First-principles data

* PtTe$_{2}$, thin (10$\bar{1}$0)-oriented layer, roughly 10 angstroms thick: DFT-PBE E$_{vac}$ − E$_{F}$ 4.85 eV
* CrB-type SrSi, (001)-oriented surface, 8.1 Å thin film: DFT-PBE E$_{vac}$ − E$_{F}$ 2.95 eV
* Cu$_{5}$Ni, thin (010)-oriented layer, ≈11 Å thick, Cu → Fe substitution at the outermost Cu sites: DFT-PBEsol E$_{vac}$ − E$_{F}$ 4.72 eV
* WVZrC$_{2}$ (R3m), (11$\bar{2}$0)-oriented surface, 7.7 Å thin film: DFT-PBEsol E$_{vac}$ − E$_{F}$ 3.56 eV